Simulation summary

Formula; Space group; System; Method; Valence band maximum below the vacuum level [eV]
hexagonal ordered KBeAs0.5P0.5(11-20) surface; P-6m2; t_film = 5.7 Å; HSE06@PBE; 4.34
rock-salt rubidium chloride(001) surface; Fm-3m; t_film = 6.5 Å; DFT (LDA); 6.25
half-Heusler BiNiY(110) surface; -; t_film = 9.0 Å; DFT-PBEsol; 3.33
orthorhombic tetraindium triselenide (In4Se3); Pnnm; (110) facet, t_film = 9.3 Å; DFT (LDA); 4.84